First-principles data

A (011)-oriented surface of monazite-type strontium chromate (no spin) was studied in r²SCAN, where its E_surf equals 0.36 J m⁻².